compound; symmetry; case; expt.; functional; net magnetic moment [μB per atom]
monoclinic IrTe₆V₂; No. 12; (010) face, thickness t = 5.9 Å; -; r2SCAN; 0.01
monoclinic Se₄VZr; No. 10; free-standing 2D crystal, 1L; -; rVV10+SOC; 0.19
orthorhombic FeB (iron monoboride); No. 63; -; FeB (Pnma): saturation moment per atom 0.56 μB (extrapolated to 0 K); HSE06; 1.09
cubic Au₃V; No. 221; -; -; HSEsol; 0.82